Calculated properties

Formula & System & Functional & Remark & Intensity-weighted band center in the harmonic approximation [cm-1] \\
\hline
alpha-cristobalite SiO2 (101) surface carrying 4.9 × 10¹⁴ single silanols/cm² & band of the Hf-O stretch of OH bonded to Hf (mixed with the bend of OH bonded to Hf; the 3rd highest in wavenumber of 3 such; 2 modes per cell) at the reacting site before the step Hf-O-H* + SiCl4 → Hf-O-SiCl3* + HCl (earlier: HfCl4 binds at O-H and loses Cl as HCl, then H2O replaces the grafted group's Cl with OH, releasing HCl (three times)), computational cell 1.6 nm² in area & rev-vdW-DF2 & such values missed their lab check in r2SCAN+rVV10 & 531 \\